First-principles data

crystal; symmetry; functional; volume [Å^3/atom]
hafnium platinum antimonide (Hf3Pt3Sb4); I-43d; DFT (r2SCAN); 20.7